First-principles data

Li incorporated on the Sb sublattice in chalcostibite CuSbS2 (1 in every 8 substituted) was studied in DFT (r2SCAN), where its cell parameter a equals 6.113 Å, its lattice parameter b equals 3.773 Å, its lattice parameter c equals 14.45 Å, its average of the 3 shortest interatomic distances from the doping site equals 2.421 Å and its relative change in volume per atom equals -0.746 %.